Computed values

According to r2SCAN+U, W₂V₂BiTbO₁₂ (Pc) has a mean free path at which the normalized cumulative κph reaches 0.5 at 300 K in r²SCAN+U BTE calculations of 48.9 nm and a relative weight of four-phonon processes in the scattering of heat-conducting phonons at 300 K (r2SCAN+U Boltzmann transport) of 5.4 %.
At the r2SCAN+U level, corundum-type Nb₂Co₄O₉ shows a mean free path at which the normalized cumulative κph reaches 0.5 at 300 K in r²SCAN+U BTE calculations of 32.7 nm and a relative weight of four-phonon processes in the scattering of heat-conducting phonons at 300 K (r2SCAN+U Boltzmann transport) of 9.0 %.
According to r2SCAN+U, SrCuO2 (Cmcm) has a mean free path at which the normalized cumulative κph reaches 0.5 at 300 K in r²SCAN+U BTE calculations of 30.8 nm and a relative weight of four-phonon processes in the scattering of heat-conducting phonons at 300 K (r2SCAN+U Boltzmann transport) of 5.2 %.
According to r2SCAN+U, Cu8ZnCoTa6O24 (R-3) has a mean free path at which the normalized cumulative κph reaches 0.5 at 300 K in r²SCAN+U BTE calculations of 3.3 nm and a relative weight of four-phonon processes in the scattering of heat-conducting phonons at 300 K (r2SCAN+U Boltzmann transport) of 26.7 %.
According to r2SCAN+U, AgCuO2 (P63/mmc) has a mean free path at which the normalized cumulative κph reaches 0.5 at 300 K in r²SCAN+U BTE calculations of 54.1 nm and a relative weight of four-phonon processes in the scattering of heat-conducting phonons at 300 K (r2SCAN+U Boltzmann transport) of 13.9 %.
According to r2SCAN+U, FeMnYO₅ (Pbam) has a mean free path at which the normalized cumulative κph reaches 0.5 at 300 K in r²SCAN+U BTE calculations of 67.7 nm and a relative weight of four-phonon processes in the scattering of heat-conducting phonons at 300 K (r2SCAN+U Boltzmann transport) of 2.9 %.
According to r2SCAN+U, VLa₃O₆ (Cmc2₁) has a mean free path at which the normalized cumulative κph reaches 0.5 at 300 K in r²SCAN+U BTE calculations of 34.6 nm and a relative weight of four-phonon processes in the scattering of heat-conducting phonons at 300 K (r2SCAN+U Boltzmann transport) of 7.8 %.
At the r2SCAN+U level, MnNiMgF₆ (Pna2₁) shows a mean free path at which the normalized cumulative κph reaches 0.5 at 300 K in r²SCAN+U BTE calculations of 32.6 nm and a relative weight of four-phonon processes in the scattering of heat-conducting phonons at 300 K (r2SCAN+U Boltzmann transport) of 5.6 %.
At the r2SCAN+U level, MoWO₄ (Cmmm) shows a mean free path at which the normalized cumulative κph reaches 0.5 at 300 K in r²SCAN+U BTE calculations of 71.3 nm, a relative weight of four-phonon processes in the scattering of heat-conducting phonons at 300 K (r2SCAN+U Boltzmann transport) of 3.3 % and a r2SCAN+U isotope effect P = κ_pure/κ_nat − 1 on the lattice thermal conductivity at 300 K of 3.2 %.
According to r2SCAN+U, Fe₂LiF₇ (P2₁/c) has a mean free path at which the normalized cumulative κph reaches 0.5 at 300 K in r²SCAN+U BTE calculations of 13.2 nm and a relative weight of four-phonon processes in the scattering of heat-conducting phonons at 300 K (r2SCAN+U Boltzmann transport) of 11.8 %.
At the r2SCAN+U level, Mn2Ge3O8 (C2/m) shows a mean free path at which the normalized cumulative κph reaches 0.5 at 300 K in r²SCAN+U BTE calculations of 50.3 nm and a relative weight of four-phonon processes in the scattering of heat-conducting phonons at 300 K (r2SCAN+U Boltzmann transport) of 4.1 %.
At the r2SCAN+U level, CuAl2O4 (I41/amd) shows a mean free path at which the normalized cumulative κph reaches 0.5 at 300 K in r²SCAN+U BTE calculations of 7.6 nm and a relative weight of four-phonon processes in the scattering of heat-conducting phonons at 300 K (r2SCAN+U Boltzmann transport) of 13.1 %.
At the r2SCAN+U level, MnNiO₃ (R3c) shows a mean free path at which the normalized cumulative κph reaches 0.5 at 300 K in r²SCAN+U BTE calculations of 79.5 nm and a relative weight of four-phonon processes in the scattering of heat-conducting phonons at 300 K (r2SCAN+U Boltzmann transport) of 2.0 %.
At the r2SCAN+U level, V₃Cr₃Fe₂Li₄O₁₆ (Cm) shows a mean free path at which the normalized cumulative κph reaches 0.5 at 300 K in r²SCAN+U BTE calculations of 18.6 nm and a relative weight of four-phonon processes in the scattering of heat-conducting phonons at 300 K (r2SCAN+U Boltzmann transport) of 12.1 %.
According to r2SCAN+U, ZnNi2O4 (I41/a) has a mean free path at which the normalized cumulative κph reaches 0.5 at 300 K in r²SCAN+U BTE calculations of 111.5 nm and a relative weight of four-phonon processes in the scattering of heat-conducting phonons at 300 K (r2SCAN+U Boltzmann transport) of 2.6 %.
At the r2SCAN+U level, MnBa₂O₄ (I4/mmm) shows a mean free path at which the normalized cumulative κph reaches 0.5 at 300 K in r²SCAN+U BTE calculations of 19.8 nm and a relative weight of four-phonon processes in the scattering of heat-conducting phonons at 300 K (r2SCAN+U Boltzmann transport) of 5.8 %.
According to r2SCAN+U, MgNiO2 (I41/amd) has a mean free path at which the normalized cumulative κph reaches 0.5 at 300 K in r²SCAN+U BTE calculations of 417.5 nm and a relative weight of four-phonon processes in the scattering of heat-conducting phonons at 300 K (r2SCAN+U Boltzmann transport) of 5.8 %.
According to r2SCAN+U, gamma-V₂Cu₂O₇ has a mean free path at which the normalized cumulative κph reaches 0.5 at 300 K in r²SCAN+U BTE calculations of 24.4 nm and a relative weight of four-phonon processes in the scattering of heat-conducting phonons at 300 K (r2SCAN+U Boltzmann transport) of 16.0 %.
At the r2SCAN+U level, V₂La₅O₁₂ (C2) shows a mean free path at which the normalized cumulative κph reaches 0.5 at 300 K in r²SCAN+U BTE calculations of 17.4 nm and a relative weight of four-phonon processes in the scattering of heat-conducting phonons at 300 K (r2SCAN+U Boltzmann transport) of 18.5 %.
According to r2SCAN+U, La12Cu6O25 (C2) has a mean free path at which the normalized cumulative κph reaches 0.5 at 300 K in r²SCAN+U BTE calculations of 14.3 nm and a relative weight of four-phonon processes in the scattering of heat-conducting phonons at 300 K (r2SCAN+U Boltzmann transport) of 12.9 %.
At the r2SCAN+U level, GdTiO3 (Pnma) shows a mean free path at which the normalized cumulative κph reaches 0.5 at 300 K in r²SCAN+U BTE calculations of 53.2 nm and a relative weight of four-phonon processes in the scattering of heat-conducting phonons at 300 K (r2SCAN+U Boltzmann transport) of 5.6 %.
At the r2SCAN+U level, CuCaO₂ (P4/mmm) shows a mean free path at which the normalized cumulative κph reaches 0.5 at 300 K in r²SCAN+U BTE calculations of 9.6 nm and a relative weight of four-phonon processes in the scattering of heat-conducting phonons at 300 K (r2SCAN+U Boltzmann transport) of 15.0 %.
At the r2SCAN+U level, AlMoO4 (Cmmm) shows a mean free path at which the normalized cumulative κph reaches 0.5 at 300 K in r²SCAN+U BTE calculations of 32.5 nm and a relative weight of four-phonon processes in the scattering of heat-conducting phonons at 300 K (r2SCAN+U Boltzmann transport) of 4.7 %.
At the r2SCAN+U level, Ca₂Fe₃SbP₆O₂₄ (R3) shows a mean free path at which the normalized cumulative κph reaches 0.5 at 300 K in r²SCAN+U BTE calculations of 2.0 nm and a relative weight of four-phonon processes in the scattering of heat-conducting phonons at 300 K (r2SCAN+U Boltzmann transport) of 32.8 %.
According to r2SCAN+U, TaNiO₄ (I4₁md) has a mean free path at which the normalized cumulative κph reaches 0.5 at 300 K in r²SCAN+U BTE calculations of 46.8 nm and a relative weight of four-phonon processes in the scattering of heat-conducting phonons at 300 K (r2SCAN+U Boltzmann transport) of 5.4 %.
According to r2SCAN+U, SrV₂O₁₀P₂ (Fdd2) has a mean free path at which the normalized cumulative κph reaches 0.5 at 300 K in r²SCAN+U BTE calculations of 34.3 nm and a relative weight of four-phonon processes in the scattering of heat-conducting phonons at 300 K (r2SCAN+U Boltzmann transport) of 6.8 %.
At the r2SCAN+U level, VMg₃O₄ (R3̄m) shows a mean free path at which the normalized cumulative κph reaches 0.5 at 300 K in r²SCAN+U BTE calculations of 24.5 nm and a relative weight of four-phonon processes in the scattering of heat-conducting phonons at 300 K (r2SCAN+U Boltzmann transport) of 8.3 %.
At the r2SCAN+U level, Ba2Ca3Cu4HgO10 (P4/mmm) shows a mean free path at which the normalized cumulative κph reaches 0.5 at 300 K in r²SCAN+U BTE calculations of 6.4 nm and a relative weight of four-phonon processes in the scattering of heat-conducting phonons at 300 K (r2SCAN+U Boltzmann transport) of 11.0 %.
At the r2SCAN+U level, MoHf₂O₆ (P1̄) shows a mean free path at which the normalized cumulative κph reaches 0.5 at 300 K in r²SCAN+U BTE calculations of 73.7 nm and a relative weight of four-phonon processes in the scattering of heat-conducting phonons at 300 K (r2SCAN+U Boltzmann transport) of 2.3 %.
According to r2SCAN+U, Al₂MnO₄ (Pnma) has a mean free path at which the normalized cumulative κph reaches 0.5 at 300 K in r²SCAN+U BTE calculations of 27.9 nm and a relative weight of four-phonon processes in the scattering of heat-conducting phonons at 300 K (r2SCAN+U Boltzmann transport) of 4.9 %.
At the r2SCAN+U level, CaCuPt2O6 (C2/m) shows a mean free path at which the normalized cumulative κph reaches 0.5 at 300 K in r²SCAN+U BTE calculations of 65.9 nm and a relative weight of four-phonon processes in the scattering of heat-conducting phonons at 300 K (r2SCAN+U Boltzmann transport) of 6.0 %.